compound  system  functional  remark  E(TS) − E(adsorbed state) [eV]  energy of the transition state relative to the isolated reactants [eV]  activation energy of the reverse reaction, measured from the adsorbed products [eV]
hydroxylated α-cristobalite SiO2(101) with 4.9 single silanols per nm²  etch step (*CH2)(*O)2SiF + HF(g) + NH3(g) → (*O)2SiF2 + *CH3 + NH3(g) (HF breaking the Si-C back bond, with NH3 as the proton's relay; CH2 in place of one of the site's O neighbours), 1.63 nm² surface cell  HSE06-D3(BJ)//r2SCAN+rVV10  r2SCAN+rVV10 missed its lab check on barriers  2.33  0.84  1.83